Simulation summary

HSE06 ΔSCF on r2SCAN+rVV10 geometries gives a Cl atom (bonded to Zr, and to Zn of the surface) of intact adsorbed ZrCl4 on bare amorphous InGaZnO4 (coverage 0.86 per nm²) (remark: not checked against measurements; one small patch, and a learned potential made the glass) a Cl 2p3/2 BE shift (reference: Cl attached to Zr in ZrCl$_4$ vapor) of -0.99 eV.